Simulation summary

## ZnInGaO4 (R3m, rhombohedral), Ag atom occupying a Zn lattice site, ordered cell, q = +1, no phonon-electron scattering, n_def = 1e20 cm⁻³, isotropic average
r2SCAN + T-matrix and Boltzmann transport results
remark: this method missed its lab check on dopants that give free carriers; the defect's scattering is probably a little low; the real, disordered material conducts heat much less well
lattice thermal conductivity at 300 K with defect scattering from force-constant changes only: 19.3 W m-1 K-1

## 4H-SiC, Rh atom occupying a C lattice site, polytype 4H, site C(k), defect charge -1, Rh off-site after relaxation, defect density 1e20 cm^-3, scattering by free carriers excluded, direction-averaged
HSE06 (partly with r2SCAN force constants) + T-matrix and Boltzmann transport results
remark: the same calculation in r2SCAN missed its lab check on dopants that give free carriers; the defect's scattering is probably a little low; from a small supercell, whose images affect the defect strongly
κ_lat at 300 K with boundary scattering (L = 20 nm): 23.4 W m-1 K-1
κ_lat at 300 K with boundary scattering (L = 100 nm): 45.0 W m-1 K-1
κ_lat at 300 K with boundary scattering (L = 1000 nm): 70.1 W m-1 K-1